Computed values

[r2SCAN] Ag3Pd2La2 (space group C2/m, no. 12): single-crystal elastic constant C46 = 5.2 GPa
[r2SCAN+rVV10] ZnMnSrP (space group P4/nmm, no. 129): net spin moment = 0.00 Bohr magnetons per atom
[r2SCAN] AuPd5Te (space group P4/mmm, no. 123) (remark: metallic, and in good metals electrons carry most of the heat): bulk-to-shear modulus ratio = 3.79, longitudinal speed of sound = 4.13 km/s, v_t = 1.82 km/s, average elastic wave velocity v_m = 2.06 km/s, T_Debye = 237 K, minimum lattice thermal conductivity = 0.65 W/(m·K)
[r2SCAN] Li3MnPtO6 (space group C2): volume = 9.6 Å³ per atom
[r2SCAN] Ga3Rh4Mg (space group Pmmm, no. 47): mean imaginary dielectric constant ε₂ due to interband transitions at wavelengths of 800 to 2500 nm = 22
[r2SCAN] AgAu2Bi2 (space group P4/mbm): small-sphere absorption in water over the 400–700 nm range = 12 μm²/μm³, small-sphere absorption in water over the 700–1350 nm range = 3.6 μm²/μm³
[r2SCAN + SOC] SnCaS2 (space group Pmn21, no. 31): valence-band spin splitting = 1 meV, spin splitting of the conduction band = 50 meV
[r2SCAN+rVV10] Sn2MnBiTe5 (space group P21, no. 4): formation energy = -0.25 eV atom⁻¹
[r2SCAN+rVV10] AuGdS2 (space group R-3m, no. 166): hole effective mass in the ab plane = 0.85 m0, c-axis hole effective mass = 0.41 m0
[r2SCAN+rVV10] In2IrLaTe (space group P4/mmm, no. 123): In quadrupolar coupling constant C_Q (absolute value) = 971 MHz, highest zero-field quadrupole resonance frequency of the In nuclei = 162 MHz, V_zz at the Te nucleus = -11.6 ×10²¹ V/m², EFG asymmetry parameter η at the Te site = 0.00
[r2SCAN] InMn8Ti3 (space group Cm, no. 8): formation energy = -0.10 eV atom⁻¹
[r2SCAN] Zn2Au2Pd (space group R-3m, no. 166): bulk modulus B_0 = 141 GPa